Relaxed structures from a DFT study of tricarbonyl(2,3-dimethylbutadiene)ruthenium adsorbed on Ru(0001), with a full layer of H in fcc hollows

They can include metastable forms and reference structures, such as a clean host or a free molecule. Learned potentials proposed many of the starting structures, and made any amorphous part.

A slab (C9H26O3Ru65), relaxed in r2SCAN+rVV10 with the first 32 atoms held:
103
Lattice="10.788 0 0 -5.394 9.3427 0 0 0 28" pbc="T T F"
Ru 0 1.557 5
Ru 2.697 1.557 5
Ru 5.394 1.557 5
Ru 8.091 1.557 5
Ru -1.349 3.893 5
Ru 1.349 3.893 5
Ru 4.045 3.893 5
Ru 6.743 3.893 5
Ru -2.697 6.229 5
Ru 0 6.229 5
Ru 2.697 6.229 5
Ru 5.394 6.229 5
Ru -4.045 8.564 5
Ru -1.349 8.564 5
Ru 1.349 8.564 5
Ru 4.045 8.564 5
Ru 1.349 0.779 7.126
Ru 4.045 0.779 7.126
Ru 6.743 0.779 7.126
Ru 9.44 0.779 7.126
Ru 0 3.114 7.126
Ru 2.697 3.114 7.126
Ru 5.394 3.114 7.126
Ru 8.091 3.114 7.126
Ru -1.349 5.45 7.126
Ru 1.349 5.45 7.126
Ru 4.045 5.45 7.126
Ru 6.743 5.45 7.126
Ru -2.697 7.786 7.126
Ru 0 7.786 7.126
Ru 2.697 7.786 7.126
Ru 5.394 7.786 7.126
Ru 0.005 1.555 9.235
Ru 2.702 1.554 9.233
Ru 5.399 1.555 9.233
Ru 8.097 1.554 9.23
Ru -1.343 3.889 9.229
Ru 1.353 3.89 9.233
Ru 4.051 3.889 9.23
Ru 6.747 3.89 9.233
Ru -2.692 6.226 9.232
Ru 0.005 6.226 9.232
Ru 2.702 6.226 9.233
Ru 5.4 6.225 9.231
Ru -4.041 8.562 9.232
Ru -1.343 8.562 9.233
Ru 1.353 8.562 9.233
Ru 4.05 8.562 9.232
Ru 1.357 0.773 11.335
Ru 4.052 0.774 11.34
Ru 6.75 0.774 11.338
Ru 9.447 0.774 11.34
Ru 0.007 3.111 11.338
Ru 2.705 3.11 11.337
Ru 5.4 3.11 11.338
Ru 8.101 3.108 11.336
Ru -1.338 5.445 11.336
Ru 1.355 5.447 11.339
Ru 4.053 5.444 11.336
Ru 6.749 5.446 11.334
Ru -2.69 7.783 11.34
Ru 0.008 7.781 11.334
Ru 2.702 7.782 11.338
Ru 5.403 7.784 11.336
H 5.404 0.006 12.37
H -1.336 2.328 12.377
H 1.358 2.345 12.361
H 4.053 2.326 12.377
H 6.753 2.333 12.374
H -2.679 4.659 12.359
H 0.009 4.671 12.377
H 2.709 4.667 12.374
H 5.402 4.666 12.374
H -4.03 7.008 12.368
H -1.354 6.99 12.364
H 1.368 6.998 12.373
H 4.047 7 12.362
H -2.673 9.33 12.375
H 2.705 9.334 12.377
H 5.395 9.332 12.373
H 7.037 5.461 14.353
H 5.417 6.744 14.379
O 1.371 1.172 14.844
O -0.325 7.732 14.856
H -2.316 4.892 15.213
C 7.409 5.117 15.318
H 4.532 7.971 15.292
C 1.839 0.299 15.425
C 5.015 6.995 15.359
C -1.302 7.932 15.425
H 6.896 4.179 15.554
H 4.236 6.261 15.595
C 7.18 6.11 16.415
C 6.057 6.989 16.436
Ru -2.871 8.205 16.482
H -1.741 5.701 17.399
C -2.667 6.259 17.492
C 5.999 7.919 17.53
H 5.234 8.685 17.468
C -2.064 9.241 17.869
H -3.019 6.359 18.511
H 6.207 7.585 18.539
O 3.784 0.487 18.739

A slab (C9H26O3Ru65), relaxed in r2SCAN+rVV10 with the first 32 atoms held:
103
Lattice="10.788 0 0 -5.394 9.3427 0 0 0 28" pbc="T T F"
Ru 0 1.557 5
Ru 2.697 1.557 5
Ru 5.394 1.557 5
Ru 8.091 1.557 5
Ru -1.349 3.893 5
Ru 1.349 3.893 5
Ru 4.045 3.893 5
Ru 6.743 3.893 5
Ru -2.697 6.229 5
Ru 0 6.229 5
Ru 2.697 6.229 5
Ru 5.394 6.229 5
Ru -4.045 8.564 5
Ru -1.349 8.564 5
Ru 1.349 8.564 5
Ru 4.045 8.564 5
Ru 1.349 0.779 7.126
Ru 4.045 0.779 7.126
Ru 6.743 0.779 7.126
Ru 9.44 0.779 7.126
Ru 0 3.114 7.126
Ru 2.697 3.114 7.126
Ru 5.394 3.114 7.126
Ru 8.091 3.114 7.126
Ru -1.349 5.45 7.126
Ru 1.349 5.45 7.126
Ru 4.045 5.45 7.126
Ru 6.743 5.45 7.126
Ru -2.697 7.786 7.126
Ru 0 7.786 7.126
Ru 2.697 7.786 7.126
Ru 5.394 7.786 7.126
Ru 0.005 1.554 9.232
Ru 2.702 1.555 9.232
Ru 5.398 1.554 9.231
Ru 8.096 1.554 9.233
Ru -1.343 3.891 9.233
Ru 1.353 3.89 9.233
Ru 4.051 3.891 9.232
Ru 6.748 3.89 9.232
Ru -2.692 6.225 9.23
Ru 0.005 6.226 9.232
Ru 2.702 6.225 9.232
Ru 5.399 6.226 9.235
Ru -4.04 8.561 9.229
Ru -1.343 8.561 9.233
Ru 1.353 8.561 9.231
Ru 4.051 8.562 9.233
Ru 1.353 0.774 11.335
Ru 4.055 0.775 11.334
Ru 6.75 0.773 11.337
Ru 9.448 0.776 11.339
Ru 0.007 3.11 11.334
Ru 2.705 3.111 11.34
Ru 5.401 3.113 11.336
Ru 8.1 3.11 11.339
Ru -1.342 5.445 11.338
Ru 1.357 5.446 11.339
Ru 4.052 5.444 11.335
Ru 6.751 5.445 11.339
Ru -2.691 7.779 11.336
Ru 0.009 7.781 11.338
Ru 2.705 7.781 11.337
Ru 5.402 7.782 11.338
H 1.374 2.318 12.365
H 4.049 2.336 12.369
H 6.76 2.33 12.365
H 9.44 2.325 12.373
H -2.684 4.663 12.377
H 0.011 4.678 12.368
H 2.693 4.658 12.374
H 5.414 4.661 12.372
H -4.038 6.999 12.377
H -1.339 7.005 12.374
H 1.361 6.998 12.377
H 4.056 7.016 12.363
H -5.382 9.341 12.377
H -2.695 9.33 12.354
H 0.011 9.336 12.374
H 2.707 9.337 12.374
H 3.663 0.739 14.363
H 5.334 1.939 14.392
O 0.319 3.124 14.849
O 4.099 5.796 14.843
H 2.201 0.236 15.217
C 3.271 0.417 15.327
H 6.225 3.182 15.275
C 5.734 2.212 15.367
C 1.3 3.298 15.42
C 3.604 4.938 15.424
H 6.507 1.48 15.625
H -1.651 8.801 15.571
C 3.536 1.404 16.421
C 4.689 2.243 16.44
Ru 2.873 3.524 16.48
H 1.655 1.066 17.404
C 2.599 1.59 17.497
C 4.779 3.174 17.531
H 5.569 3.914 17.467
C 2.101 4.589 17.866
H 2.954 1.68 18.516
H 4.558 2.851 18.541
O 1.67 5.193 18.737
